Computed values

| compound | case | functional | remark | initial-state Zn 1s binding-energy shift (relative to its element's mean in the defect-free film) [eV] | initial-state Zn 1s binding-energy shift (relative to the same atom without the defect) [eV] |
|---|---|---|---|---|---|
| amorphous Ga-Zn-O with Ga:Zn = 1:5 | Zn atom (neighbours O at 1.94 and 2.13 Å; H at 1.70 Å; nearest metal Zn at 2.43 Å; 1.61 Å from the defect) at an O vacancy with one H 2.4 Å away (charge -1; as H on metal; the missing O was bonded to 4 Zn; the metals nearest to the vacant site are Zn at 1.6 Å, Zn at 1.6 Å, Zn at 1.8 Å, Zn at 2.3 Å and Zn at 3.2 Å) | DFT-r2SCAN | not checked against measurements; a learned potential made the glass; the structure isn't a minimum in HSE06; it may ionize in a larger cell; metals trap two of the electrons, and in HSE06 such forms are almost never as stable as charge +1; without the cell's charged background, about 0.2 eV higher per unit of positive charge; with the core hole its sign may differ | 0.96 | 0.95 |
| amorphous Ga-Zn oxide (Ga:Zn = 1:1) | Zn atom (bonded to 4 O; 2.95 Å from the defect) at an O vacancy (charge 0; the missing O was bonded to 2 Ga and 1 Zn; nearest metals Ga at 1.6 Å, Zn at 1.7 Å, Ga at 2.8 Å, Zn at 3.0 Å and Ga at 3.2 Å) | DFT-r2SCAN | not checked against measurements; a learned potential made the glass; with the core hole its sign may differ | -0.43 | -0.08 |
| amorphous Ga-Zn-O with Ga:Zn = 1:2 | Zn atom (with a share of the trapped electrons; neighbours O at 1.93, 2.03 and 2.35 Å; nearest metal Zn at 2.45 Å; 1.66 Å from the defect) at an O vacancy holding one H (charge -1; as H on metal; the missing O was bonded to 1 Ga and 3 Zn; nearest metals Zn at 1.7 Å, Ga at 1.9 Å, Zn at 1.9 Å, Zn at 2.0 Å and Zn at 3.5 Å) | DFT-r2SCAN | not checked against measurements; a learned potential made the glass; it may ionize in a larger cell; metals trap two of the electrons, and in HSE06 such forms are almost never as stable as charge +1; without the cell's charged background, about 0.2 eV higher per unit of positive charge; with the core hole its sign may differ | 0.32 | 0.83 |
| amorphous Ga-Zn-O with Ga:Zn = 2:1 | Zn atom (bonded to 5 O; 2.87 Å from the defect) at interstitial H (charge -1; as a hydroxyl; nearest metals Zn at 2.3 Å, Ga at 2.4 Å, Ga at 2.5 Å, Ga at 2.7 Å and Ga at 2.8 Å) | DFT-r2SCAN | not checked against measurements; a learned potential made the glass; metals trap two of the electrons; includes a lasting rearrangement of the glass; without the cell's charged background, about 0.2 eV higher per unit of positive charge; with the core hole its sign may differ | -0.16 | 0.01 |